Crystal & Space group & Case & Theory & Distance between the W-C neighbours that the load stretches most (at 0% tensile strain) [Å] & Distance between the W-C neighbours that the load stretches most (at 1% tensile strain) [Å] & Distance between the W-C neighbours that the load stretches most (at 2.5% tensile strain) [Å] & Distance between the W-C neighbours that the load stretches most (at 5% tensile strain) [Å] & Distance between the W-C neighbours that the load stretches most (at 7.5% tensile strain) [Å] & Distance between the W-C neighbours that the load stretches most (at 10% tensile strain) [Å] \\
\hline
WC & #187 & isostructural with WC, tensile axis [2$\bar{1}$$\bar{1}$0], superposed isotropic tensile stress held at 2 GPa, remaining stresses relaxed, stress and strain with respect to the hydrostatically expanded crystal & r2SCAN & 2.203 & 2.209 & 2.218 & 2.235 & 2.254 & 2.274 \\